DFT results

Formula & System & Functional & Result \\
\hline
the gas-phase ligand exchange TiF4 + SiH2I2 → TiF3I + SiH2FI & - & ωB97X-D3(BJ) & length of the newly formed Ti–I bond in the first product 2.52 Å; Ti–I Mayer bond order in the first product (new bond) 1.19; Hirshfeld charge q(Ti) in the first product 0.66 e; interatomic distance R(Si-F) of the newly created bond in the second product 1.60 Å; Mayer bond order of the new Si-F bond in the second product 1.11; net charge on Si in the second product from Hirshfeld population analysis 0.39 e \\
gas-phase ligand-exchange reaction TiI4 + SiH(CH3)3 → TiHI3 + SiI(CH3)3 & - & ωB97X-D3(BJ) & internuclear separation of the reacting Ti–I bond in the first reactant 2.49 Å; Mayer bond index for the Ti-I bond that reacts in the first reactant 1.33; Hirshfeld charge of Ti in the first reactant 0.17 e; Si–H bond length (reacting bond, second reactant) 1.49 Å; MBO of the reacting Si–H bond in reactant 2 0.94; Hirshfeld charge at the Si center of the second reactant 0.36 e \\
gaseous TiI2 & - & PBE0-D3(BJ) & interatomic distance between the central titanium atom and the iodine atom of the ligand 2.597 Å; partial charge on the central Ti from IAO population analysis 0.94 e; Bader charge of the central Ti atom 1.29 e \\
an intermediate of the gas-phase ligand exchange TiI4 + BH3 → TiHI3 + BH2I & singlet, with both the old and the new bonds & ωB97X-D3(BJ) & length of the Ti–I bond that is cleaved in the reaction 2.79 Å; Mayer bond index of the Ti-I bond that the reaction cleaves 0.59; length of the B–H bond that is cleaved in the reaction 1.25 Å; Mayer bond index of the B-H bond that the reaction cleaves 0.69; Ti-H internuclear distance for the bond formed in going from reactants to products 1.95 Å; bond order (Mayer) of the Ti–H bond formed on going from reactants to products 0.26 \\
intermediate complex in the ligand exchange TiI4 + TiCl4 → TiClI3 + TiCl3I in the gas phase & singlet, with both the old and the new bonds & ωB97X-D3(BJ) & length of the Ti–I bond that is cleaved in the reaction 2.73 Å; Mayer bond index of the Ti-I bond that the reaction cleaves 0.72; length of the Ti–Cl bond that is cleaved in the reaction 2.45 Å; Mayer bond index of the Ti-Cl bond that the reaction cleaves 0.60; Ti-Cl internuclear distance for the bond formed in going from reactants to products 2.41 Å; bond order (Mayer) of the Ti–Cl bond formed on going from reactants to products 0.65 \\
TiI4 + SiH2Cl2 → TiClI3 + SiH2ClI ligand-exchange transition state in the gas phase & singlet path & ωB97X-D3(BJ) & r(Ti–I) for the bond being broken 2.67 Å; MBO of the breaking Ti–I bond 0.85; r(Si–Cl) for the bond being broken 2.27 Å; MBO of the breaking Si–Cl bond 0.70; Ti···Cl separation in the nascent bond 2.48 Å; Mayer bond index for the forming Ti-Cl bond 0.59 \\
the gas-phase protolysis TiI4 + HCl → TiClI3 + HI & - & ωB97X-D3(BJ) & internuclear separation of the reacting Ti–I bond in the first reactant 2.49 Å; Mayer bond index for the Ti-I bond that reacts in the first reactant 1.33; Hirshfeld charge of Ti in the first reactant 0.17 e; H–Cl bond length (reacting bond, second reactant) 1.28 Å; MBO of the reacting H–Cl bond in reactant 2 0.99 \\
the transition state of the gas-phase ligand exchange TiI4 + TiCl4 → TiClI3 + TiCl3I & singlet path, step 2 of 2 & ωB97X-D3(BJ) & length of the Ti–I bond that is cleaved in the reaction 3.22 Å; Mayer bond index of the Ti-I bond that the reaction cleaves 0.23; length of the Ti–Cl bond that is cleaved in the reaction 3.18 Å; Mayer bond index of the Ti-Cl bond that the reaction cleaves 0.12; Ti-Cl internuclear distance for the bond formed in going from reactants to products 2.20 Å; bond order (Mayer) of the Ti–Cl bond formed on going from reactants to products 1.05 \\
the transition state of the gas-phase ligand exchange TiI4 + Si2H6 → TiHI3 + SiH3SiH2I & singlet path & ωB97X-D3(BJ) & r(Ti–I) for the bond being broken 2.77 Å; MBO of the breaking Ti–I bond 0.70; r(Si–H) for the bond being broken 1.66 Å; MBO of the breaking Si–H bond 0.45; Ti···H separation in the nascent bond 1.77 Å; Mayer bond index for the forming Ti-H bond 0.44 \\
the transition state of the gas-phase ligand exchange TiI4 + SiH3N(CH3)2 → Ti(N(CH3)2)I3 + SiH3I & singlet path & ωB97X-D3(BJ) & r(Ti–I) for the bond being broken 2.75 Å; MBO of the breaking Ti–I bond 0.70; r(Si–N) for the bond being broken 2.04 Å; MBO of the breaking Si–N bond 0.56; Ti···N separation in the nascent bond 2.06 Å; Mayer bond index for the forming Ti-N bond 0.68 \\
product complex of the gas-phase ligand exchange TiI4 + Al(N(CH3)2)3 → Ti(N(CH3)2)I3 + Al(N(CH3)2)2I & multiplicity = 1 & ωB97X-D3(BJ) & length of the Ti–I bond that is cleaved in the reaction 4.32 Å; Mayer bond index of the Ti-I bond that the reaction cleaves 0.00; length of the Al–N bond that is cleaved in the reaction 1.94 Å; Mayer bond index of the Al-N bond that the reaction cleaves 0.61; Ti-N internuclear distance for the bond formed in going from reactants to products 2.11 Å; bond order (Mayer) of the Ti–N bond formed on going from reactants to products 0.67 \\
gas-phase ligand-exchange reaction TiI4 + SiH2Cl2 → TiHI3 + SiHCl2I & - & ωB97X-D3(BJ) & internuclear separation of the reacting Ti–I bond in the first reactant 2.49 Å; Mayer bond index for the Ti-I bond that reacts in the first reactant 1.33; Hirshfeld charge of Ti in the first reactant 0.17 e; Si–H bond length (reacting bond, second reactant) 1.47 Å; MBO of the reacting Si–H bond in reactant 2 0.94; Hirshfeld charge at the Si center of the second reactant 0.35 e \\
gaseous TiI3 & - & PBE0-D3(BJ) & distance from the Ti center to the coordinated I atom 2.551 Å; q(Ti) from IAO population analysis, central atom 0.97 e; Bader charge on the central Ti 1.57 e \\
exit-channel complex of the gas-phase TiI4 + SiCl3 → TiI3 + SiCl3I abstraction & doublet & ωB97X-D3(BJ) & length of the Ti–I bond that is cleaved in the reaction 2.75 Å; Mayer bond index of the Ti-I bond that the reaction cleaves 0.55; Si-I internuclear distance for the bond formed in going from reactants to products 2.44 Å; bond order (Mayer) of the Si–I bond formed on going from reactants to products 1.04 \\